Simulation summary

Compound, Space group, Case, Theory, Remark, Result
GaP, F-43m, "recoiling P atom, bonded to 4 Ga, 144-atom cell at 0 K, kicked along [0.17 -1 0.01], 48° from pointing at a bonded neighbour, on a line that passes 1.6 Å from the Ga atom 4.2 Å ahead, one trajectory after a recoil of 17.2 eV", r²SCAN molecular dynamics, -, potential energy relative to the perfect crystal at 38.73 fs 11.63 eV; potential energy relative to the perfect crystal at 57.15 fs 11.01 eV; potential energy relative to the perfect crystal at 88.67 fs 12.69 eV; potential energy relative to the perfect crystal at 130.3 fs 12.67 eV; potential energy relative to the perfect crystal at 197.57 fs 12.15 eV; potential energy relative to the perfect crystal at 288.86 fs 12.11 eV
Si2N2O, -, "primary O recoil, single 22.6 eV recoil event, 200-atom sinoite supercell with a > b > c at 0 K, struck atom 2-fold coordinated by Si, momentum along [-0.39 1 -0.21], at 48° to the direction of a bonded atom, initial line of flight passing 0.6 Å from the N atom 2.6 Å ahead", RPBE on r²SCAN geometries, not checked against measurements, trajectory's peak potential energy above that of the defect-free crystal 16.95 eV
WSe2, -, "recoiling W atom, 2H polytype, bonded to 6 Se, 150-atom cell at 0 K, at r2SCAN+rVV10's lattice, kicked about 3° off [10-10], 65° from pointing at a bonded neighbour, on a line that passes 1.5 Å from the W atom 2.9 Å ahead, one trajectory after a recoil of 29.7 eV", r²SCAN molecular dynamics, -, potential energy relative to the perfect crystal at 97.07 fs 18.72 eV; potential energy relative to the perfect crystal at 145.83 fs 24.88 eV; potential energy relative to the perfect crystal at 212.35 fs 22.82 eV; potential energy relative to the perfect crystal at 317.51 fs 17.27 eV; potential energy relative to the perfect crystal at 469.41 fs 18.83 eV; potential energy relative to the perfect crystal at 707.26 fs 18.76 eV
WS2, -, "recoiling W atom, 2H polytype, bonded to 6 S, 150-atom cell at 0 K, at r2SCAN+rVV10's lattice, kicked along [-0.32 1 -0.68 -0.47], 16° from pointing at a bonded neighbour, on a line that passes 0.7 Å from the S atom 2.3 Å ahead, one trajectory after a recoil of 18.8 eV", PBEsol on r²SCAN geometries, not checked against measurements, trajectory's peak potential energy above that of the defect-free crystal 14.54 eV